DFT results

Q: What does r²SCAN+rVV10 give for one HCl molecule in densified non-crystalline SiO2 (at the TS, bottleneck of one cell, ring = 10 Si + 10 O, d(bottleneck center–nearest atom) = 2.08 Å in the unperturbed host, guest–host d_min = 1.97 Å for H···O) (remark: the glass is a bond-switching model; for the intact gas, which may also react with the glass)?
A: The harmonic vibrational frequency of the guest's highest mode with the glass atoms frozen is 2790 cm-1, the harmonic vibrational frequency of the guest's 2nd highest mode with the glass atoms frozen is 640 cm-1, the harmonic wavenumber ν̃ of the 3rd highest guest mode in a rigid glass matrix is 330 cm-1, the 4th largest harmonic wavenumber of the guest species with the host immobilized is 270 cm-1 and the 5th largest harmonic wavenumber of the guest species with the host immobilized is 180 cm-1.